compound  case  functional  remark  result
amorphous SiO2 surface bearing 4.1 OH groups per nm²  reaction O-H* + O-SiI3* → (O)2SiI2* + HI (later ligand exchange; following O-H* + SiI4 → O-SiI3* + HI; the grafted Si is bonded to one O of the surface), periodic surface cell, 1.45 nm²  transition-state theory on ωB97M-V//r2SCAN+rVV10  r2SCAN+rVV10 missed its lab check on barriers; one patch of a glass that a learned potential made  log10[k(100 °C)/s⁻¹] -5.9; log10[k(200 °C)/s⁻¹] -2.2; log10[k(300 °C)/s⁻¹] 0.2; log10[k(400 °C)/s⁻¹] 1.9
β-Si3N4(0001) slab capped with 6.0 OH/nm² and 6.0 NH/nm²  etch step (*N)2SiF2 + HF(g) + NH3(g) → (*N)SiF3 + *NH + NH3(g) (HF breaking the Si-N back bond, with NH3 as the proton's relay; once the site has reacted with 1 HF; the site also has a dative bond to *NH2), supercell cross-section 1.50 nm²  transition-state theory on rev-vdW-DF2//r2SCAN+rVV10  r2SCAN+rVV10 missed its lab check on barriers; a higher saddle may lie on the way; a lower path may exist; a proton is already shared or passed in the adsorbed state; the saddle covers only a later part of the step; the surface is metastable, as it has a lower form  log10 k (k in s⁻¹, reaction from the adsorbed state, 25 °C) -17.2